Computed values

We ran r2SCAN on Fe6CuSn4 in R-3m (at 20 GPa) and found that its DOS within ~0.4 eV of E_F is 0.378 states/eV per atom, its electron spin polarization in an energy window around E_F is -14.12 % and its largest on-site spin moment is 2.316 μ_B.